| Compound | Space group | System | Theory | Remark | Result |
|---|---|---|---|---|---|
| zinc-blende gallium arsenide | F-43m | Si-vacancy pair (Si(As)–V(As)), net magnetization 1 μB (q = +1), 0 μB (q = 0) | DD-r²SCAN | one charge is never the lowest (negative U); one vibration describes it poorly; from an extrapolated curve; such values missed their lab check | Huang–Rhys factor on the q = +1 potential energy surface, starting from the q = 0 structure 73 |
| rhombohedral LaAlO3 | R-3c | Sr on La's site next to interstitial H, charge 0, C1 symmetry, local vibrational mode: the highest of 3, mainly a stretch of O-H | RPBE at r²SCAN's lattice | rough, as the stretch pulls hard on its neighbours | harmonic vibrational frequency 3175 cm⁻¹ |
| gaseous Te(NEt2)(OH) | - | name: (diethylamido)(hydroxo)tellurium | binary-encounter-Bethe (BEB) theory on G0W0 levels//ωB97X-D3(BJ) | not checked against measurements | electron-impact total ionization cross section (TICS) at 8 eV 0.0105 Å²; electron-impact total ionization cross section (TICS) at 10 eV 0.803 Å²; electron-impact total ionization cross section (TICS) at 12 eV 1.78 Å²; electron-impact total ionization cross section (TICS) at 15 eV 4.13 Å²; electron-impact total ionization cross section (TICS) at 20 eV 8.86 Å²; electron-impact total ionization cross section (TICS) at 30 eV 15.5 Å² |
| Ni in place of one Mo atom 1.7 Å below the Si-terminated hexagonal MoSi2(10-11) surface | - | - | RPBE on rescaled rev-vdW-DF2 geometries | the same calculation in rev-vdW-DF2 missed its lab check on pure metals | formation energy of substitutional Ni with respect to elemental solid Mo and ferromagnetic bulk Ni 0.95 eV; segregation energy relative to the equivalent site 4.6 Å below the surface (negative if this site is favored) -0.64 eV |